compound & symmetry & system & theory & remark & result \\
\hline
monoclinic HfO$_2$ & - & interstitial W, net spin 0 μB at charge +4 and 1 μB at charge +3 & r2SCAN meta-GGA & the spin is unsure; a lower electronic state was found; such values missed their lab check & emission width at 0 K (electron capture at charge +4) 0.48 eV \\
monoclinic Ga$_2$O$_3$ & - & substitutional Mo impurity at the Ga site, on the Ga site with 4 O neighbours at a mean 1.84 Å, net spin 0 μB at charge +3 and 1 μB at charge +2, in a metastable form at charge +2 & HSE06 hybrid DFT & such values missed their lab check & emission width at 0 K (electron capture at charge +3) 0.51 eV \\
3C-SiC & - & substitutional Ag impurity at the Si site, net spin 2 μB at charge +1 and 3 μB at charge 0 & DD-r²SCAN & such values missed their lab check & emission width at 0 K (electron capture at charge +1) 0.31 eV \\
α-Al$_2$O$_3$ & R$\bar{3}$c, #167 & O vacancy paired with a substitutional Y impurity at the Al site, net spin 0 μB at charge +2 and 1 μB at charge +1, in a metastable form at charge +1 & HSE06 hybrid DFT & such values missed their lab check & emission width at 0 K (electron capture at charge +2) 0.74 eV; emission width at 0 K (hole capture at charge +1) 0.75 eV \\
GaN & - & substitutional In impurity at the Ga site paired with a substitutional Fe impurity at the Ga site, net spin 5 μB at charge 0 and 4 μB at charge -1, in a metastable form at charge -1 & DD-r²SCAN & such values missed their lab check & emission width at 0 K (hole capture at charge -1) 0.46 eV \\